hydrogen-passivated silicon (001) surface with 2×1 periodicity, reaction Si2H6(g) + H* → Si2H5* + H2(g) (exchange with a surface group; the molecule's Si atom gives one of its own H atoms to the leaving group, and takes the surface's) at a surface Si atom, 2.36 nm² simulation cell / HSE06-D3(BJ)//r2SCAN+rVV10 (remark: not checked against measurements) / adsorption energy before reaction (negative if bound) -0.53 eV / reaction energy from separated reactants to separated products -0.49 eV / reaction energy ΔE, separated reactants → adsorbed products (before desorption) -0.57 eV / desorption energy of the gaseous product 0.08 eV
(110) MgF₂, ligand transfer F* + SiHCl(CH3)2 → Cl* + SiHF(CH3)2, which hands Cl to a top Mg atom (originally bonded to 5 F), in-plane supercell area: 1.58 nm2 / RPBE//r2SCAN+rVV10 (remark: not checked against measurements) / adsorption energy before reaction (negative if bound) -0.12 eV / reaction energy before product desorption, relative to the separated reactants 0.49 eV